Formula & Space group & Functional & Computed smallest direct gap [eV] \\
\hline
NaAlS₂ & I4̄m2, tetragonal & B3PW91 & 4.412 \\
AgHg₂AlSe₄ & I4̄2m, tetragonal & CAM-B3LYP & 3.311 \\